Formula, Functional, E_surf [J m-2], Distance to the nearest phase transition [eV], Segregation energy E_seg [eV]
Sn solute in (001)-oriented Si in contact with Cl at Δμ = −0.05 eV, DFT-r2SCAN, 0.427, 0.95, -0.110